{"formula": "Bi2Sb2S3Se3", "sg": "R3m", "case": "+1% uniaxial strain along [1-100]", "xc": "PBE+D3(BJ)", "atomic volume [Å^3/atom]": 26.0}
{"formula": "monoclinic ZrGeSi₂O₈", "sg": "P2/m", "case": "biaxially strained by +1% in the (100) plane", "xc": "DFT-r2SCAN", "directionally averaged hole effective mass (harmonic mean) [m0]": 1.679}
{"formula": "orthorhombic FeCoPtNi", "sg": "Pmmm", "xc": "EAM (force field)", "atomic volume [Å^3/atom]": 11.7}
{"formula": "cubic LiEu₄B₃N₆", "sg": "Im3̄m", "xc": "PBE+U", "formation energy per atom [eV per atom]": -1.24}
{"formula": "hexagonal close-packed elemental rhodium", "xc": "AM05", "remark": "doubtful", "electronic density of states near the Fermi level (within about 0.2 eV) [states/eV per atom]": 1.718}
{"formula": "orthorhombic PdPt₃", "sg": "Pmmm", "xc": "TPSS", "remark": "doubtful: it includes the strain energy of another functional's geometry", "formation energy per atom [eV per atom]": -0.02}
{"formula": "hexagonal KLiO", "sg": "P6₃/mmc", "xc": "DFT-PBE", "formation energy per atom [eV per atom]": -1.36}
{"formula": "trigonal AuNbCSn", "sg": "P3m1", "case": "under an applied pressure of 0.5 GPa", "xc": "DFT-PBE", "remark": "doubtful", "electronic density of states near the Fermi level (within about 0.2 eV) [states/eV per atom]": 0.527}